{"compound": "Na7Au3O2", "space_group": "I4/mmm", "method": "r2SCAN+rVV10", "ρ [g cm⁻³]": 5.46, "energy above the convex hull of competing phases [meV per atom]": 91, "cohesion energy [eV/atom]": 2.84}
{"compound": "V2BeC2", "space_group": "P63/mmc", "method": "LDA", "cell volume per atom [Å^3/atom]": 8.0}
{"compound": "InAlS3", "space_group": "Cmc2_1", "method": "r2SCAN+rVV10", "magnetic moment [Bohr magnetons per atom]": 0.00}
{"compound": "KI5O12", "space_group": "C2", "method": "r²SCAN", "ε_inf": 3.88, "lowest zone-center optical phonon frequency [1/cm]": 49, "highest zone-centre vibrational frequency including the LO shift [1/cm]": 829, "average frequency of the IR-active modes [1/cm]": 67}